Ru(CH2CHCHCH2)(CO)3(ads) → Ru(CH2CHCHCH2)(CO)2(ads) + CO(ads) on Ru(0001) | RPBE//rev-vdW-DF2 | activation barrier from the adsorbed reactant: 0.67 eV | energy of the transition state relative to the gas-phase reactant: -0.94 eV